Calculated properties

| Formula | Space group | Case | Theory | Remark | Result | experimental value |
|---|---|---|---|---|---|---|
| CoTi | Pm-3m, #221 | -3.6% uniaxial strain along [111] | PET-OMat-S (machine-learned potential) | - | mean atomic volume 13 Å^3/atom | - |
| MnO₆RaTe | P312, #149 | at 2 GPa | DFT-PBEsol | - | volume strain εV -1.951 % | - |
| CMoNZr | R3m, #160 | - | PET-MAD-S 1.6 (machine-learned potential) | without LO-TO splitting | top zone-centre optical mode 621 cm-1 | - |
| Np₂Rh₂Sn | P4/mbm, #127 | +1% uniaxial strain along [001] | DFT-PBEsol | - | magnetic moment 1.3 μ_B/atom | - |
| Al₅Co₂Cu₂Pt | C2/m, #12 | - | DFT-PBEsol | - | formation energy from the elements -0.5 eV per atom | - |
| Al₇As₇InP | Cm, #8 | - | DFT-HSE06 | - | calculated bandgap 2.0 eV | - |
| LiNbO₂ | P6₃/mmc, #194 | +1.5% uniaxial strain along [1-100] | DFT-HSE06 | - | mean lateral strain ε_lat -0.259 % | - |
| Al₅NiTaTi | P4/mmm, #123 | - | DFT-HSE06 | doubtful | formation energy from the elements -0.3 eV per atom | - |
| Ba₂CdF₂Se₂ | P-4m2, #115 | +2.4% shear strain between [100] and [001] | DFT-r2SCAN | - | optical transition energy (median) 6.061 eV; strain energy Es 1.414 meV/atom; τ 0.751 GPa | - |
| Rh₃Ta | I4/mmm, #139 | - | DFT-r2SCAN | - | single-crystal elastic constant C33 433.3 GPa; single-crystal elastic constant C44 188.2 GPa; νH 0.275; polycrystalline longitudinal elastic wave velocity vl 5.851 km s⁻¹; vt (polycrystal) 3.259 km s⁻¹; Debye temperature from elastic wave velocities 443.3 K | - |
| Ti3Mo | Immm | - | EAM (force field) | - | mean atomic volume 17 Å^3/atom | - |
| Fe3PtPdNi7 | Pmmm | - | BEEF-vdW | - | magnetic moment 1.1 μ_B/atom | - |
| Al₃Ta₂ | Cmcm, #63 | at 5 GPa | DFT-PBEsol | - | mean atomic volume 16 Å^3/atom | - |
| O₈SiSrTaV | P3, #143 | - | DFT-HSE06 | doubtful: it includes the strain energy of another functional's geometry | formation energy from the elements -2.8 eV per atom | - |
| IrNi₂Si₄ | R-3m, #166 | - | DFT-HSE06 | - | lowest optical phonon frequency at Γ (imaginary shown as negative) 91.82 cm-1 | - |
| ZnSe | P63/mmc | - | r²SCAN+D3(BJ) | - | formation energy from the elements -0.5 eV per atom | ZnSe (F-43m): formation enthalpy = -163 kJ/mol, or -0.846 eV/atom |
| NiRh₅ | Cmmm, #65 | on the lattice of Rh5Pt | DFT (LDA) | - | density of states within about 0.2 eV of the Fermi energy 1.907 states/eV per atom; maximum local spin moment 0.000 μ_B | - |
| Ag₂Cu₃Pd₄ | Immm, #71 | - | DFT-PBEsol | - | mean atomic volume 14 Å^3/atom | - |
| W2Cr3N5 | P-6m2 | - | PBEsol+DMFT | - | calculated bandgap 0.0 eV | - |
| AgCl₆RbSi | P312, #149 | - | DFT-r2SCAN | - | threshold energy for strong absorption (10 per micrometer) 5.402 eV; reflectance at 589 nm 7.421 %; n(589 nm) 1.749; extinction coefficient κ (λ = 589 nm) 0.000; n(193 nm) 2.035; extinction coefficient κ (λ = 193 nm) 0.344 | - |
| As₂Cu₂Hf₂PbSi | P-4m2, #115 | - | DFT-PBEsol | - | mean atomic volume 17 Å^3/atom | - |
| CoB | I41/amd | +0.5% biaxial strain in the (001) plane | DFT-PBEsol | - | strain energy Es 0.629 meV/atom; average in-plane stress (σxx + σyy)/2 (tensile > 0) 2.505 GPa | - |
| Ba₂Bi₅In | I4mm, #107 | -3.6% uniaxial strain along [110] | optPBE-vdW | - | density of states within about 0.2 eV of the Fermi energy 0.583 states/eV per atom | - |
| beta-Al₂O₅Ti | Cmcm, #63 | -1% uniaxial strain along [001] | MACE-MPA-0 (machine-learned potential) | - | mean atomic volume 10 Å^3/atom | - |
| TiNi6Ga | P4/mmm | on the lattice of CoNi6Ga | DFT (LDA) | - | calculated bandgap 0.0 eV | - |
| C₅H₁₀N₂Te₂ | C2/c, #15 | at 4 GPa | HSE06+D3(BJ) | - | calculated Eg (direct) 2.039 eV; hole effective mass (harmonic mean over directions) 0.697 m_e | - |
| LaHBrI | P-3m1 | on the lattice of YHBrI | r²SCAN+D3(BJ) | - | single-crystal elastic constant C33 56.45 GPa; single-crystal elastic constant C44 10.18 GPa; νH 0.296 | - |
| C₂Cl₄N₃P | Cmcm, #63 | -3% uniaxial strain along [001] | rVV10 | - | hole effective mass (harmonic mean over directions) 1.734 m_e; strain energy Es 2.501 meV/atom; uniaxial stress σ (positive in tension) -1.569 GPa | - |
| Au₂Co₂In₃Sb₃ | P3m1, #156 | - | PET-OMat-S (machine-learned potential) | - | Hill shear modulus 24.06 GPa; isotropic Young's modulus in the Voigt–Reuss–Hill (VRH) scheme 65.11 GPa; single-crystal elastic constant C11 104.4 GPa; single-crystal elastic constant C12 59.49 GPa; single-crystal elastic constant C13 58.78 GPa; single-crystal elastic constant C33 101.1 GPa | - |
| Cd₂Hg₃S₃Se₂ | R-3m, #166 | - | vdW-DF | doubtful: it includes the strain energy of another functional's geometry | formation energy from the elements -0.3 eV per atom | - |
| Ga₃In₅Se₄Te₄ | P3m1, #156 | -0.5% biaxial strain in the (0001) plane | HSE06+D3 | - | calculated bandgap 0.8 eV | - |
| WMnFeGa | P4222 | at 10 GPa | MACE-MPA-0 (machine-learned potential) | - | mean atomic volume 12 Å^3/atom | - |